1. ScCuSi [P6₃mc, No. 186]: r²SCAN E_form -0.70 eV per atom
2. Zn₂Ge₂AsP₃ [Fmm2, No. 42]: HSE06 calculated E_gap 0.65 eV
3. RbNaSnF₆ [Pbcn, No. 60]: r2SCAN, of the electrons alone, at long wavelengths refractive index anisotropy (Δn) 0.006, optical index n 1.412
4. Na₂CuSb [Cmcm, No. 63]: r2SCAN+rVV10 ρ 4.01 g/cc, decomposition energy (negative if stable) 37 meV per atom, cohesion energy 2.65 eV per atom
5. Sr₂AlHO₃ [I4mm, No. 107]: r²SCAN E_form -2.66 eV per atom
6. La₂GeCl₂ [C2/m, No. 12]: r2SCAN+rVV10 ρ 4.82 g/cc, decomposition energy (negative if stable) 95 meV per atom, cohesion energy 4.95 eV per atom, density of states at the Fermi level 0.43 per eV per atom
7. LaCoSi₂ [Cmcm, No. 63]: PBEsol ρ 6.06 g/cc, density of states at the Fermi level 0.56 per eV per atom
8. Rb₂TlPo₆ [I4/mmm, No. 139]: r2SCAN+rVV10 width of the hyperbolic energy window 3.03 eV, CIELAB chroma 6, lightness L* 86, colour coordinate a* -2, b* color value (+ yellow, − blue) 6, minimum plasma frequency over polarization directions 0.44 eV